Computed values

## orthorhombic NbTaP [Pnma, no. 62]
r2SCAN meta-GGA results
elastic constant (C11): 347 GPa
elastic constant (C12): 179 GPa
elastic constant (C13): 151 GPa
elastic constant (C22): 331 GPa
elastic constant (C23): 152 GPa
elastic constant (C33): 306 GPa

## monoclinic Mo8WNb2 [C2/m, no. 12]
r2SCAN meta-GGA results
elastic constant (C46): -0.1 GPa

## tetragonal IrNiYGe2 [P4/nmm, no. 129]
r2SCAN meta-GGA results
elastic constant (C11): 262 GPa
elastic constant (C12): 94.9 GPa
elastic constant (C13): 110 GPa
elastic constant (C33): 236 GPa
elastic constant (C44): 77.8 GPa
elastic constant (C66): 79.4 GPa

## monoclinic ScBiSe3 [P21/m, no. 11]
r²SCAN+rVV10 results
elastic constant (C44): 18.6 GPa
elastic constant (C55): 14.3 GPa
elastic constant (C66): 22.5 GPa
elastic constant (C15): 5.8 GPa
elastic constant (C25): 4.2 GPa
elastic constant (C35): 14.5 GPa

## cubic Al2ZnS4 [Fd-3m, no. 227]
r2SCAN meta-GGA results
elastic constant (C11): 135 GPa
elastic constant (C12): 74.7 GPa
elastic constant (C44): 72.1 GPa

## Sc2CuGa [P4/mmm]
r2SCAN meta-GGA results
elastic constant (C11): 134 GPa
elastic constant (C12): 65.6 GPa
elastic constant (C13): 70.7 GPa
elastic constant (C33): 137 GPa
elastic constant (C44): 68.8 GPa
elastic constant (C66): 63.7 GPa

## triclinic Fe2Mn13 [P-1, no. 2]
r2SCAN meta-GGA results
elastic constant (C24): -4.0 GPa
elastic constant (C25): -6.2 GPa
elastic constant (C26): 28.2 GPa
elastic constant (C34): 1.2 GPa
elastic constant (C35): 2.9 GPa
elastic constant (C36): -15.3 GPa

## monoclinic GaNi4V [C2/m, no. 12]
r2SCAN meta-GGA results
elastic constant (C11): 313 GPa
elastic constant (C12): 194 GPa
elastic constant (C13): 127 GPa
elastic constant (C22): 271 GPa
elastic constant (C23): 177 GPa
elastic constant (C33): 308 GPa